Calculated properties

We ran MACE-MPA-0+D3(BJ) (machine-learned potential) on a 2D form of Bi2InSbTe6 (Pm) (layer count 1) and found that its cleavage energy is 0.5 J/m2. We ran rev-vdW-DF2 on ordered PtTe0.5Se1.5 (P2/m) (remark: doubtful: it includes the strain energy of another functional's geometry) and found that its heat of formation is -0.3 eV/atom. We ran PBEsol on a neutral Nb vacancy (site 1 of 2) in Nb3Ag (P2/m) (32-atom cell) and found that its electronic DOS in a window of about ±0.4 eV centered on the Fermi energy is 0.858 states/eV per atom. We ran SevenNet-0 (machine-learned potential) on LaCo2Ge(11-20) surface (R-3m) (6.1 Å thick film) and found that its surface energy σ is 1.2 J/m2. We ran PBE on AuSbTe2(11-20) surface (R3m) (4.1 Å thick film) and found that its surface energy σ is 0.2 J/m2. We ran PBE on Sb substituting for As (next to 3 Hf and 3 Zr) in HfZrAs2 (P-6m2) (25% Sb) and found that its electronic DOS in a window of about ±0.4 eV centered on the Fermi energy is 0.506 states/eV per atom. We ran B3LYP on nevskite (bismuth monoselenide) and found that its calculated maximum gap around the Fermi energy is 0.620 eV and its calculated occupied-unoccupied gap is 0.620 eV. We ran LDA on Ge6Si3C (Cm) and found that its formation energy referenced to the Cm phases of Ge3Si2 and Ge3C2 is 53.15 meV/atom.